| Crystal | Space group | System | Functional | Remark | Substitutional energy [eV] |
|---|---|---|---|---|---|
| Sc4RhPd2Ga | R-3m | Cu substituting for Pd, 1 in 8 | SOGGA | doubtful: it includes the strain energy of another functional's geometry | 1.10 |
| A15 Cr3Ge | - | Si(Ge), substituted fraction x = 1/8 | PET-OMAD-S (machine-learned potential) | - | -0.90 |
| Cs2PdH2 | #139 | Sr(Cs), substituted fraction x = 1/10 | optB88-vdW | doubtful: it includes the strain energy of another functional's geometry | -0.23 |
| Cd6S2Se3Te | #8 | P(Se) (site 2 of 3), substituted fraction x = 1/9 | HSE06 hybrid DFT | doubtful: it includes the strain energy of another functional's geometry | 2.56 |
| Ta2RuSi2 | #12 | Al(Si), substituted fraction x = 1/12 | MS0 | doubtful: it includes the strain energy of another functional's geometry | 0.60 |
| MgInCl3 | #221 | Br(Cl), substituted fraction x = 1/24 | r²SCAN+rVV10 | doubtful: the cell's symmetry or starting geometry may have kept it from a lower structure | 0.52 |
| LaFeIn5 | #123 | Pb(In) (12-fold site), substituted fraction x = 1/20 | HSE06 hybrid DFT | not the ground state; doubtful: it includes the strain energy of another functional's geometry | -0.07 |
| Nb3Al2C | #213 | Re(Nb), substituted fraction x = 1/12 | HSE06 hybrid DFT | doubtful: it includes the strain energy of another functional's geometry | 1.21 |
| Pt3SeS5 | - | Sb(Pt) (next to 6 S) in a sheet, substituted fraction x = 1/9 | PET-OMat-S+D3(BJ) (machine-learned potential) | - | 0.24 |
| Cr3Si-type Nb3Rh | - | Li(Rh), substituted fraction x = 1/8 | HSE06 hybrid DFT | - | 3.33 |
| InGeGaTe3 | #156 | Zn(Ga), substituted fraction x = 1/4 | HSE06 hybrid DFT | doubtful: it includes the strain energy of another functional's geometry | -0.10 |
| YB6 | #221 | Re(Y), substituted fraction x = 1/8 | r²SCAN+SOC | - | 6.50 |
| Ni6CuAl5 | #12 | Fe(Ni) (next to 7 Al, 1 Cu and 6 Ni), substituted fraction x = 1/12 | PET-OMat-S (machine-learned potential) | - | 0.71 |
| AuCu7Sn8 | #10 | As(Sn) (site 3 of 3), substituted fraction x = 1/16 | PET-MAD-S 1.6 (machine-learned potential) | - | 0.15 |
| YAgCu | I4mm | Ca substituting for Y, 1 in 9 | DFT (PBEsol) | - | 0.51 |
| TiB | #62 | Al(B), substituted fraction x = 1/16 | HSE06 hybrid DFT | - | 3.14 |
| ordered Ta0.5Nb0.5VO3 | #146 | Ti(V) (site 1 of 2), substituted fraction x = 1/8 | DFT (PBEsol) | - | -1.31 |
| CaLaBi6 | #123 | Si(Bi) (next to 8 Bi and 4 Ca), substituted fraction x = 1/24 | DFT-LDA | doubtful: it includes the strain energy of another functional's geometry | 1.03 |
| Cu2HfP2 | #164 | Sc(Hf), substituted fraction x = 1/6 | r2SCAN meta-GGA | - | -0.71 |
| Ca2Mg3Ir | #194 | Na(Ca), substituted fraction x = 1/12 | r²SCAN+D3(BJ)-ATM+SOC | doubtful: it includes the strain energy of another functional's geometry | 0.71 |
| ordered Hf0.5Zr0.5Fe2 | #216 | Mn(Fe), substituted fraction x = 1/16 | MACE-MPA-0 (machine-learned potential) | - | 0.18 |
| Li4Sr3Ge2N6 | #12 | P(N) (5-fold site), substituted fraction x = 1/18 | DFT (PBEsol) | - | 0.49 |
| ordered HgSe0.2Te0.8 | #8 | Ag(Hg) (site 5 of 5), substituted fraction x = 1/15 | r2SCAN meta-GGA | - | 0.45 |
| Ag4CdGe2S7 | #9 | Bi(Ge) (site 1 of 2), substituted fraction x = 1/4 | r²SCAN+rVV10 | - | 1.34 |